Calculated properties

| Compound | Space group | Method | Remark | Net magnetic moment [μB/atom] |
|---|---|---|---|---|
| Bi₂VTe₅ | P3̄m1, trigonal | r2SCAN+rVV10 | the magnetic order is undecided | 0.38 |
| Ag2MgO2 | P41212 | r2SCAN+rVV10 | - | 0.00 |
| Ag3ScO3 | P21/m | DFT (r2SCAN) | - | 0.00 |
| Mg₂HfRh₃ | P3̄m1, trigonal | DFT (r2SCAN) | - | 0.00 |
| Ga2SiTe5 | Cmc21 | r2SCAN+rVV10 | - | 0.00 |
| CoMnSe₃ | P6₃22, hexagonal | r2SCAN+rVV10 | the magnetic order is undecided | 0.80 |
| Nb₂SeS₂ | P2₁/m, monoclinic | r2SCAN+rVV10 | - | 0.00 |
| Cu₂O(SeO₄) | C2/m, monoclinic | r2SCAN+U | - | 0.00 |